* tetragonal ScGaAl2N4 in P-42m: SCAN+rVV10 atomic volume 11.6 Å³ per atom